Computed values

We ran r²SCAN+D3(BJ) on a nanosheet of Sn3S4Se2 (R3) (number of layers: 1) and found that its ΔE_f is -0.5 eV/atom. When a V_Ag⁰ center (next to 9 Ag and 3 Cu) in Ag2Cu2Al3 (R3m) (supercell of 28 atoms) is calculated with MS-PBEl, the D(E) averaged from about 0.4 eV below to about 0.4 eV above E_F is 0.294 states/eV per atom. When a (100)-oriented ZrWCoSi2 surface (I-4m2) (5.6 Å thick film) is calculated with PBEsol, the computed electronic band gap is 0.0 eV. When Mo substituting for Ta in TaRuPt2 (P4/mmm) (1 in 8) is calculated with vdW-DF3-opt1, the D(E) averaged from about 0.4 eV below to about 0.4 eV above E_F is 0.594 states/eV per atom. When a V_Ru⁰ center in RuAsO4 (I41md) (24-atom cell, μ_i = μ_i(pure element)) is calculated with vdW-DF3-opt1, the formation energy E_f is 3.7 eV. We ran HSE06 on a (100)-oriented CdZnO2 surface (Pna21) (5.9 Å thick film) and found that its surface energy per unit area is 0.8 J/m². When a (110) film of NbPt4Pd2 (about 11 Å thick (on the ordered crystal's own axes), with Ni for the outermost Pd) is calculated with PBEsol, the E_vac − E_F is 5.3 eV. When PbMn2O6 (P-31m) is calculated with r²SCAN (remark: not the ground state), the magnetic moment is 0.7 μB/atom. When a Rh_Pt⁰ center (site 2 of 2) in MnRhPt6 (I4/mmm) (supercell of 32 atoms) is calculated with PBEsol, the average outward relaxation of the first-neighbor shell around the defect is -0.016 Å and the maximum displacement of a host atom from its unrelaxed position is 0.020 Å. We ran PET-MAD-S 1.6 (machine-learned potential) on AuInBi (R-3m) and found that its ΔE_f is -0.2 eV/atom. When BaGeOsO6 (P312) is calculated with MACE-MPA-0 (machine-learned potential), the ΔE_f is -1.9 eV/atom. When a Se_As center in In4P2AsSb (I-4) (site fraction 1/5) is calculated with r²SCAN (remark: doubtful), the substitution energy is -0.1 eV. When a vanadium dopant on a Sn site in D019 Ti3Sn (P63/mmc) (site fraction 1/6) is calculated with r²SCAN, the D(E) averaged from about 0.4 eV below to about 0.4 eV above E_F is 1.082 states/eV per atom. We ran PBEsol on a (100) film of RuRh3 (about 8 Å thick, with Os for the outermost Ru) and found that its average nearest-neighbor distance is 2.574 Å, its z_max − z_min of the atomic positions is 5.659 Å and its nearest-neighbour separation between a substitutional atom and the host film is 2.558 Å. When IrRh5Pt4 (P4/mmm) is calculated with BEEF-vdW, the elastic stiffness coefficient c33 is 344.6 GPa, the elastic stiffness coefficient c44 is 133.9 GPa and the Voigt-Reuss-Hill Poisson ratio ν_VRH is 0.296. When La2Pd4ZnAl3 (C222) is calculated with r²SCAN+SOC, the D(E) averaged from about 0.4 eV below to about 0.4 eV above E_F is 0.640 states/eV per atom.